Computed values

Sn impurity at the (11-21) symmetric tilt boundary with [1-100] tilt axis in hexagonal close-packed Ru, 0.84 nm² per solute atom | DFT (PBEsol) (remark: the same calculation in r2SCAN missed its lab check) | segregation energy from a substitutional site in bulk Ru (negative if bound) (most stable site) -0.55 eV